formula & space group & system & theory & remark & result \\
\hline
Pd3Bi2S2 & I213 & - & r2SCAN & - & plasma energy 3.4 eV; root mean square Fermi speed 0.65 ×10⁶ m/s; coupling weighted logarithmic mean phonon energy 7.4 meV; coupling weighted root mean square phonon energy 12 meV; lambda times mean square phonon energy 51 meV²; phonon energy below which half of lambda lies 6.6 meV \\
Y4AgBiS8 & R3m & at 600 K & r²SCAN+rVV10 & - & cubic forces at classical thermal displacements percent of harmonic 29; four phonon percent of heat carrying phonons scattering 21; tunnelling percent of conductivity 27 \\
Al6C3N2 & R-3m & - & r²SCAN + spin-orbit coupling & The undoped crystal's own electrons and holes change the coefficient by 10 μV/K or more up to 10²⁰ per cm³ at 300 K, up to 10²¹ at 600 K and up to 10²¹ at 900 K, and the second set's often at heavier doping and lower temperature too. Those values, of which some even have their sign reversed, hang on the gap, and on giving electrons and holes the same relaxation time. r2SCAN can close a real gap. HSE06 gives these bands a gap of 0.40 eV & undoped carriers of each sign (300 K) 7.9e+19 per cm³; undoped carriers of each sign (600 K) 1.7e+20 per cm³; undoped carriers of each sign (900 K) 2.5e+20 per cm³ \\
ScInSeS & R3m & - & r2SCAN & signs depend on the cell's orientation & ions' part of the Pockels coefficient (r33) 20.2 pm/V; ions' part of the Pockels coefficient (r22) -4.59 pm/V; ions' part of the Pockels coefficient (r13) 2.51 pm/V; ions' part of the Pockels coefficient (r51) -0.99 pm/V \\